BEEF-vdW predicts that Ta₄Rh in I4/m, no. 87 has a near-Fermi-level density of states (DOS, window half-width ≈ 0.2 eV) of 0.711 states/eV per atom. r2SCAN predicts that Al3S4 in C2/m has a near-Fermi-level density of states (DOS, window half-width ≈ 0.2 eV) of 0.181 states/eV per atom. r2SCAN+SOC gives Co₂CuAl in P4/mmm, no. 123 a near-Fermi-level density of states (DOS, window half-width ≈ 0.2 eV) of 0.666 states/eV per atom, a largest single-site spin moment (m_max) of 1.169 μB and a maximum magnitude of the site-projected orbital moment of 0.053 μB. optB88-vdW gives RuFeZn₄ in Pmmm, no. 47 a near-Fermi-level density of states (DOS, window half-width ≈ 0.2 eV) of 0.570 states/eV per atom, a DOS spin polarization near E_F of -32.37 % and a largest single-site spin moment (m_max) of 2.101 μB.